DFT results

Crystal; Space group; Method; net magnetic moment μ [μB/atom]
Th2Ag; I4/mcm, #140; PBE; 0.00